* GaLuO3 in P63/mmc: r2SCAN meta-GGA mean Lu Bader volume 11.5 Å^3, mean Ga Bader volume 8.3 Å^3, mean O Bader volume 13.3 Å^3
* Au4RhCa5 in P4/mmm: r2SCAN meta-GGA mean Ca Bader volume 13.5 Å^3, mean Rh Bader volume 29.4 Å^3, mean Au Bader volume 32.4 Å^3
* RuZrB4 in Pbam: r2SCAN meta-GGA mean Zr Bader volume 11.8 Å^3, mean Ru Bader volume 13.4 Å^3, mean B Bader volume 8.0 Å^3
* Ga6RhBa in P4/mmm: r2SCAN meta-GGA mean Ba Bader volume 25.2 Å^3, mean Rh Bader volume 20.8 Å^3, mean Ga Bader volume 18.8 Å^3
* UTiF6 in Immm: r2SCAN+U mean U Bader volume 20.8 Å^3, mean Ti Bader volume 8.2 Å^3, mean F Bader volume 17.3 Å^3
* CuIrRhTi in F-43m: r2SCAN meta-GGA mean Ti Bader volume 8.6 Å^3, mean Rh Bader volume 16.3 Å^3, mean Ir Bader volume 19.2 Å^3, mean Cu Bader volume 10.6 Å^3
* CsYTiSe4 in P21/m: r2SCAN+rVV10 mean Cs Bader volume 39.5 Å^3, mean Y Bader volume 15.9 Å^3, mean Ti Bader volume 10.6 Å^3, mean Se Bader volume 37.8 Å^3
* Au5Ag6Mg in C2/m: r2SCAN meta-GGA mean Mg Bader volume 5.8 Å^3, mean Ag Bader volume 17.1 Å^3, mean Au Bader volume 20.0 Å^3
* Tl2PuO2Cl4 in C2/m: r2SCAN+U mean Tl Bader volume 31.2 Å^3, mean Pu Bader volume 15.8 Å^3, mean O Bader volume 17.5 Å^3, mean Cl Bader volume 30.3 Å^3
* AlCaGeF in P4/nmm: r2SCAN meta-GGA mean Ca Bader volume 13.0 Å^3, mean Al Bader volume 8.2 Å^3, mean Ge Bader volume 36.8 Å^3, mean F Bader volume 13.7 Å^3
* TaAm2ScO6 in P21/c: r2SCAN meta-GGA mean Sc Bader volume 8.3 Å^3, mean Am Bader volume 19.1 Å^3, mean Ta Bader volume 9.1 Å^3, mean O Bader volume 12.5 Å^3
* In2Ag2Mg2La in R-3m: r2SCAN meta-GGA mean La Bader volume 26.2 Å^3, mean Mg Bader volume 7.4 Å^3, mean Ag Bader volume 28.7 Å^3, mean In Bader volume 33.1 Å^3
* Rh3Sc5 in P63/mcm: r2SCAN meta-GGA mean Sc Bader volume 12.8 Å^3, mean Rh Bader volume 28.8 Å^3
* CuHgMn2O6 in C2/m: r2SCAN+U mean Cu Bader volume 11.8 Å^3, mean Hg Bader volume 20.5 Å^3, mean Mn Bader volume 6.7 Å^3, mean O Bader volume 13.1 Å^3
* Ba2Ni(PO4)2 in P21/c: r2SCAN+U mean Ba Bader volume 24.9 Å^3, mean Ni Bader volume 9.2 Å^3, mean P Bader volume 2.8 Å^3, mean O Bader volume 15.5 Å^3
* RbZn2Se2O7H in P-1: r2SCAN meta-GGA mean Rb Bader volume 25.9 Å^3, mean Zn Bader volume 10.7 Å^3, mean H Bader volume 1.9 Å^3, mean Se Bader volume 16.8 Å^3, mean O Bader volume 16.3 Å^3
* Zn6PtIrBa2 in Fm-3m: r2SCAN meta-GGA mean Ba Bader volume 28.0 Å^3, mean Ir Bader volume 26.8 Å^3, mean Pt Bader volume 27.2 Å^3, mean Zn Bader volume 20.4 Å^3
* MoAlSc2O6 in R3: r2SCAN+U mean Sc Bader volume 8.5 Å^3, mean Al Bader volume 3.3 Å^3, mean Mo Bader volume 12.3 Å^3, mean O Bader volume 12.7 Å^3
* PdSiTe3 in C2/m: r2SCAN+rVV10 mean Pd Bader volume 22.5 Å^3, mean Si Bader volume 16.4 Å^3, mean Te Bader volume 36.7 Å^3
* Ce2NaKSe4 in P2/m: r2SCAN+rVV10 mean K Bader volume 20.1 Å^3, mean Na Bader volume 10.8 Å^3, mean Ce Bader volume 21.4 Å^3, mean Se Bader volume 40.5 Å^3
* PdZrMg2 in Cmcm: r2SCAN meta-GGA mean Mg Bader volume 7.6 Å^3, mean Zr Bader volume 22.6 Å^3, mean Pd Bader volume 38.1 Å^3
* C20H16Br2CuN8O8 in P-1: r2SCAN+rVV10 mean Cu Bader volume 10.2 Å^3, mean C Bader volume 8.6 Å^3, mean O Bader volume 17.1 Å^3, mean N Bader volume 13.2 Å^3, mean H Bader volume 4.4 Å^3, mean Br Bader volume 31.4 Å^3
* YRhIr2B in P4/mmm: r2SCAN meta-GGA mean Y Bader volume 12.8 Å^3, mean Rh Bader volume 16.7 Å^3, mean Ir Bader volume 19.1 Å^3, mean B Bader volume 6.0 Å^3
* Ir3V in Pm-3m: r2SCAN meta-GGA mean V Bader volume 8.4 Å^3, mean Ir Bader volume 15.6 Å^3